MS-B86bl predicts that CaCuOSe (P4/nmm) (fixed CaCuOTe cell) (remark: doubtful) has a density of states within about 0.2 eV of the Fermi level of 0.977 states/eV per atom.

DFT-PBEsol gives Ag2Sb2SeS5 (Cm) (at 1.5 GPa) a density of states within about 0.2 eV of the Fermi level of 0.481 states/eV per atom.

DFT-HSE06 predicts that YZnAl₄ (F-43m) (fixed YMgAl₄ cell) has a density of states within about 0.2 eV of the Fermi level of 0.637 states/eV per atom.

r2SCAN+rVV10 predicts that WPtS3Se (Pm) has a density of states within about 0.2 eV of the Fermi level of 0.374 states/eV per atom.